{"formula": "NiCl2 (0001) with a Fe3Si (111) overlayer", "xc": "r2SCAN+rVV10", "shortest nearest-neighbour distance across the interface [Å]": 2.34, "interface dipole [eV]": -1.26}
{"formula": "SrAgP (10-10) with a Ru (10-10) overlayer", "xc": "r2SCAN+rVV10", "shortest nearest-neighbour distance across the interface [Å]": 2.33, "interface dipole [eV]": 0.807}
{"formula": "Zn2SnO4 (001) [spinel (100)] with a HoTe (100) overlayer", "xc": "r2SCAN+rVV10", "shortest nearest-neighbour distance across the interface [Å]": 2.23, "interface dipole [eV]": -0.425}
{"formula": "AlN (10-10) with a Hf3Ge2 (111) overlayer", "xc": "r2SCAN+rVV10", "shortest nearest-neighbour distance across the interface [Å]": 2.16, "interface dipole [eV]": 0.628}
{"formula": "trigonal SiO2 (10-10) with a K2Se (111) overlayer", "xc": "r2SCAN+rVV10", "shortest nearest-neighbour distance across the interface [Å]": 2.31}
{"formula": "GeS2 (001) with a Zr (10-10) overlayer, coincidence cell 2", "xc": "r2SCAN+rVV10", "shortest nearest-neighbour distance across the interface [Å]": 2.51, "interface dipole [eV]": -0.902}
{"formula": "Fm-3m Pd(100) on I-4 ZnIn2Te4(001), fit 2", "xc": "r2SCAN+rVV10", "shortest nearest-neighbour distance across the interface [Å]": 2.57, "interface dipole [eV]": 0.290}
{"formula": "P4/mmm CoPt(100) on P-4m2 HgCdTe2(100) [zincblende (110)]", "xc": "r2SCAN+rVV10", "shortest nearest-neighbour distance across the interface [Å]": 2.64, "interface dipole [eV]": 0.428}
{"formula": "BaSe3 (100) with a CoSn (10-10) overlayer", "xc": "r2SCAN+rVV10", "shortest nearest-neighbour distance across the interface [Å]": 2.20, "interface dipole [eV]": -0.795}
{"formula": "Ba2ZrO4 (001) with a V2GaC (0001) overlayer", "xc": "r2SCAN+rVV10", "shortest nearest-neighbour distance across the interface [Å]": 2.05, "interface dipole [eV]": 4.58}
{"formula": "P6/mmm YB2(10-10) on R-3m Bi2Te2Se(0001)", "xc": "r2SCAN+rVV10", "shortest nearest-neighbour distance across the interface [Å]": 2.21, "interface dipole [eV]": 0.265}
{"formula": "CdBr2 (0001) [4H polytype] with a MnIr (110) overlayer", "xc": "r2SCAN+rVV10", "shortest nearest-neighbour distance across the interface [Å]": 2.96, "interface dipole [eV]": 0.774}
{"formula": "GeS (100) with a TiRe (100) overlayer", "xc": "r2SCAN+rVV10", "shortest nearest-neighbour distance across the interface [Å]": 2.35, "interface dipole [eV]": 0.512}
{"formula": "Im-3m Cr(110) on P63/m LaBr3(10-10)", "xc": "r2SCAN+rVV10", "shortest nearest-neighbour distance across the interface [Å]": 2.46, "interface dipole [eV]": 0.853}
{"formula": "GaSb (110) with a Ta2Se (001) overlayer", "xc": "r2SCAN+rVV10", "shortest nearest-neighbour distance across the interface [Å]": 3.60, "interface dipole [eV]": -0.263}
{"formula": "K3Sb (0001) with a NiB (110) overlayer, coincidence cell 3", "xc": "r2SCAN+rVV10", "shortest nearest-neighbour distance across the interface [Å]": 2.48, "interface dipole [eV]": 2.93}
{"formula": "Fm-3m YSb(100) on I-4 BPO4(100)", "xc": "r2SCAN+rVV10", "shortest nearest-neighbour distance across the interface [Å]": 2.48, "interface dipole [eV]": 0.976}
{"formula": "I41/amd Mo2N(101) on P63/mmc BN(0001), fit 2", "xc": "r2SCAN+rVV10", "shortest nearest-neighbour distance across the interface [Å]": 2.29, "interface dipole [eV]": 0.691}
{"formula": "Ge (100) with a MnO2 (100) overlayer", "xc": "r2SCAN+rVV10", "shortest nearest-neighbour distance across the interface [Å]": 1.81, "interface dipole [eV]": 2.43}
{"formula": "SrGeO3 (11-1) with an Al (111) overlayer, coincidence cell 2", "xc": "r2SCAN+rVV10", "shortest nearest-neighbour distance across the interface [Å]": 1.84, "interface dipole [eV]": 0.999}
{"formula": "RbF (100) with an Al (100) overlayer", "xc": "r2SCAN+rVV10", "shortest nearest-neighbour distance across the interface [Å]": 3.34, "interface dipole [eV]": 1.20}
{"formula": "ScNbO4 (010) with a TaC (100) overlayer", "xc": "r2SCAN+rVV10", "shortest nearest-neighbour distance across the interface [Å]": 2.17, "interface dipole [eV]": 0.225}
{"formula": "AlSb (110) with a Cu (110) overlayer", "xc": "r2SCAN+rVV10", "shortest nearest-neighbour distance across the interface [Å]": 2.47, "interface dipole [eV]": 0.157}
{"formula": "P-3m1 SiTe2(0001) on R3m MoS2(0001)", "xc": "r2SCAN+rVV10", "shortest nearest-neighbour distance across the interface [Å]": 3.62, "interface dipole [eV]": -0.251}
{"formula": "Cmcm NbB(001) on I4/mmm Ba2ZrO4(001)", "xc": "r2SCAN+rVV10", "shortest nearest-neighbour distance across the interface [Å]": 2.13, "interface dipole [eV]": 3.02}
{"formula": "CaMg2Bi2 (0001) with a WB2 (0001) overlayer", "xc": "r2SCAN+rVV10", "shortest nearest-neighbour distance across the interface [Å]": 2.87, "interface dipole [eV]": 2.12}
{"formula": "AlSb (100) with a CrB (010) overlayer", "xc": "r2SCAN+rVV10", "shortest nearest-neighbour distance across the interface [Å]": 2.21, "interface dipole [eV]": -0.713}
{"formula": "ZnGa2S4 (100) with a LaZn (100) overlayer", "xc": "r2SCAN+rVV10", "shortest nearest-neighbour distance across the interface [Å]": 2.87, "interface dipole [eV]": -2.06}
{"formula": "BiGaO3 (001) with a Pd (110) overlayer, coincidence cell 2", "xc": "r2SCAN+rVV10", "shortest nearest-neighbour distance across the interface [Å]": 1.99, "interface dipole [eV]": -0.285}
{"formula": "Ba2CaWO6 (101) with a Ti (0001) overlayer", "xc": "r2SCAN+rVV10", "shortest nearest-neighbour distance across the interface [Å]": 1.95, "interface dipole [eV]": 4.59}
{"formula": "Rb3AuO (110) with a Rh2P (110) overlayer", "xc": "r2SCAN+rVV10", "shortest nearest-neighbour distance across the interface [Å]": 3.47, "interface dipole [eV]": 3.31}
{"formula": "CaTa4O11 (10-12) with a HfRu (100) overlayer", "xc": "r2SCAN+rVV10", "shortest nearest-neighbour distance across the interface [Å]": 2.04, "interface dipole [eV]": 0.991}